We ran B2GP-PLYP-D3(BJ)//ωB97X-D3(BJ) on the gas-phase dissociative electron attachment e⁻ + InMe2(iBu) → InMe(iBu)⁻ + CH3 (remark: not checked against measurements) and found that its thermodynamic energy threshold E$_{thr}$ at 0 K is 1.34 eV.
When nitrogen substituting for oxygen in amorphous InGaZnO$_{4}$ (on the oxygen site formerly bound to gallium at 1.85 Å, zinc at 2.05 Å and indium at 2.16 and 2.55 Å, Fermi energy at the conduction band edge, with respect to ½N$_{2}$ and ½O$_{2}$) is calculated with HSE06 hybrid DFT (remark: a learned potential made the glass; not checked against measurements, and a related check on crystals missed; one site in one model), the formation energy in charge state +1 is 5.49 eV and the formation energy in charge state -1 is 3.83 eV.
We ran ωB97M-V/C-PCM//B3LYP-D4 on the cleavage of the Si–Si bond in the Si cluster model Si(OH)$_{3}$-SiH$_{3}$ by aqueous HF$_{2}$⁻ (1 further explicit water, etchant at 1 mol/L, associative path) (remark: this method missed its lab check; the change with temperature is unreliable; with so few waters the separated reactants lie too high, so the etchant seems too reactive) and found that its log10 of the Eyring rate constant per bond (s⁻¹) at 80 °C and 1 M etchant is 4.8.
When one H2 molecule in borosilicate glass (Si$_{30}$B$_{8}$O$_{72}$ model, Si:B = 15:4) (guest in the most stable position of one cell, its centre 2.86 Å from the nearest atom of the empty glass, nearest guest–host pair H–O at 2.61 Å) is calculated with r2SCAN on r2SCAN+rVV10 geometries (remark: not checked against measurements; the glass is a bond-switching model), the incorporation energy relative to the isolated gas species (negative if bound) is -0.03 eV.
When CaCu2Ge2 (I4/mmm) (r2SCAN structure) is calculated with HSE06 + Boltzmann transport with a constant mean free path (remark: not checked against measurements), the three-axis average of the transverse orbital MR at a field-mean free path product of 100 T nm is 0.59 %, the three-axis average of the transverse orbital MR at a field-mean free path product of 1000 T nm is 21 %, the three-axis-averaged longitudinal orbital magnetoresistance at Bλ = 100 T·nm is 0.20 % and the three-axis-averaged longitudinal orbital magnetoresistance at Bλ = 1000 T·nm is 8.3 %.
When an O atom (bonded to 1 In and 2 Ga; 3.18 Å from the defect) at an O vacancy (charge 0; the missing O was bonded to 1 In and 2 Ga; nearest metals Ga at 1.6 Å, Ga at 1.8 Å, In at 2.2 Å, Ga at 3.2 Å and Ga at 3.5 Å) in amorphous In-Ga oxide (In:Ga = 1:2) is calculated with r2SCAN meta-GGA (remark: not checked against measurements; a learned potential made the glass; with the core hole its sign may differ), the initial-state chemical shift of the O 1s binding energy from its mean in the defect-free film is 0.40 eV and the O 1s binding energy shift in the initial-state approximation, relative to the same atom without the defect is 0.10 eV.
We ran HSE06 on r2SCAN geometries on an O atom (bonded to 1 Ga and 2 Zn at 1.81 to 1.89 Å) in a-In–Ga–Zn–O with cation ratio In:Ga:Zn = 1:3:6 (sample 4, generated by quenching, no defect introduced) (remark: such values missed their lab check; a learned potential made the glass) and found that its ¹⁷O NMR quadrupolar coupling parameter C_Q is 5.18 MHz.
When a rearranged form of bare monoclinic HfO2(001), after replacing 5.7 O per nm² by S (1.05 nm² supercell) is calculated with r2SCAN+rVV10 (remark: a rebuilt layer, which a real surface needn't reach), the ΔV$_{vac}$ relative to the unmodified surface, referenced to the bulk-like potential in the slab interior is 0.88 eV.